First-principles data

Crystal  Space group  System  Theory  Remark  Isotropic ¹³C hyperfine coupling constant [MHz]  b(¹³C) (where A∥ = a + 2b) [MHz]  Atomic spin population (Voronoi partitioning) [electrons]
4H-SiC  P63mc  vacancy of C next to a vacancy of Si, 4H polytype, charge +1, spin 3/2, on the hexagonal site of C and the hexagonal site of Si, about C3v symmetry, nucleus: C with 4 Si at 1.88 to 1.89 Å, 2.91 Å from the atom with the most spin, mean of 3 alike  DD-PBE0 on HSE06 geometries  a state with opposed spins is lower; not HSE06's ground state  5.17  1.64  0.044